First-principles data

crystal; symmetry; system; functional; result; experiment
RbCuFeF7; #107; -; r2SCAN; heat of formation -2.33 eV atom⁻¹; -
MnTcBr6; #162; -; r²SCAN+U; volume 31.8 Å^3/atom; -
BaPa2O6; #164; -; r2SCAN; net magnetic moment μ 0.00 μ_B/atom; -
Li7P5; I-42m; -; LAK; energy relative to competing phases 13 meV atom⁻¹; -
CsCdGaS3; P2221; -; r2SCAN; volume 29.8 Å^3/atom; -
Y4InN5; #166; -; r2SCAN; "crystal density 6.31 g cm⁻³; energy relative to competing phases 33 meV atom⁻¹; cohesion energy 5.84 eV atom⁻¹"; -
NaSbF6; Fm-3m; -; DD-r²SCANH with spin-orbit coupling; difference between the lowest direct and fundamental band gaps (E_dir − E_g) in DD-r2SCANH 0.00 eV; -
LaWN3; C2/c; -; r2SCAN; net magnetic moment μ 0.00 μ_B/atom; -
CsAgZnF5; #15; -; r2SCAN; net magnetic moment μ 0.00 μ_B/atom; -
CoTaO4; #12; -; r²SCAN+U; crystal density 7.16 g cm⁻³; -
BaSb2O6 (barium antimonate); #162; -; r2SCAN; heat of formation -2.08 eV atom⁻¹; -
AgVCl6; R-3; -; HSE06; calculated band gap E_g 1.26 eV; -
FeZrI; #164; -; r²SCAN+rVV10; volume 23.8 Å^3/atom; -
Ce3NiSb6; #12; -; r2SCAN; volume 27.4 Å^3/atom; -
K2NiAs2; #63; -; r2SCAN; "crystal density 3.61 g cm⁻³; energy relative to competing phases -26 meV atom⁻¹; cohesion energy 2.95 eV atom⁻¹"; -
YHf2SbO8; #1; -; r²SCAN with spin-orbit coupling; "overall uniaxial spin fraction at the conduction band minimum in r²SCAN 73 %; valley splitting at the valence band maximum (r2SCAN) 0.000 meV"; -
Sb2Te2S; #6; -; HSE06; calculated minimum direct energy gap 1.04 eV; -
CsHSO4·H2O; #1; -; r²SCAN+rVV10; net magnetic moment μ 0.00 μ_B/atom; -
Hf4N3; #166; -; r2SCAN; "elastic shear modulus 150.7 GPa; elastic modulus 373 GPa"; -
SrTi2Ge2; #139; -; r2SCAN; heat of formation -0.59 eV atom⁻¹; -
1T-chromium ditelluride; -; -; PBE; heat of formation -0.19 eV atom⁻¹; -
Mg2Cu4ZnPb; #194; -; r2SCAN; "elastic shear modulus 31 GPa; elastic modulus 83 GPa"; -
KBaNbO4; #2; -; r2SCAN; net magnetic moment μ 0.00 μ_B/atom; -
BiFeO3; P4mm; -; r2SCAN; calculated minimum direct energy gap 1.72 eV; -
Rb3Mn2Br7; #139; -; r²SCAN+U; volume 33.2 Å^3/atom; -
Al2Se3 (aluminum selenide); #169; -; HSEsol; calculated band gap E_g 2.89 eV; Al2Se3 (defect wurtzite, P63mc): band gap 3.1 eV (300 K)
MoPdP8; #163; -; r2SCAN; bulk modulus 145 GPa; -
LiGdSi; #189; -; r2SCAN; heat of formation -0.61 eV atom⁻¹; -
GaNbO4 (gallium niobate); #12; -; r2SCAN; "elastic shear modulus 67.3 GPa; elastic modulus 180 GPa"; -
Rb2SrP4O12; #82; -; HSE06; calculated minimum direct energy gap 7.63 eV; -
NiPd2Zn; I4/mmm; -; r2SCAN; heat of formation -0.28 eV atom⁻¹; -
NbS4; P-1; no spin; HSEsol; calculated band gap E_g 1.49 eV; -